Computed values

| Compound | Space group | Functional | Remark | Electron band mass [mₑ] |
|---|---|---|---|---|
| GaBP$_2$ | R3m | DFT-PBEsol | doubtful: the gap is so narrow that the bands may be inverted | 0.31 |